First-principles data

Crystal  Symmetry  Case  Method  Maximum displacement of a host atom from its unrelaxed position [Å]
Rb₂CdSnTe₄  I4̄2m, No. 121  neutral interstitial fluorine, 32-atom supercell  r2SCAN meta-GGA  1.107